DFT results

r2SCAN+rVV10 predicts that Tl$_{2}$PbSb in Pbcm has a formation energy of 0.01 eV/atom.
DFT-r2SCAN gives Ag$_{3}$B$_{5}$O$_{9}$ in P2$_{1}$2$_{1}$2$_{1}$ a formation energy of -1.96 eV/atom.
DFT-r2SCAN predicts that Ba$_{2}$YBiO$_{6}$ in C2/m has a formation energy of -2.67 eV/atom.
DFT-r2SCAN predicts that BaCa(O$_{2}$)$_{2}$ in P$\bar{1}$ has a formation energy of -2.05 eV/atom.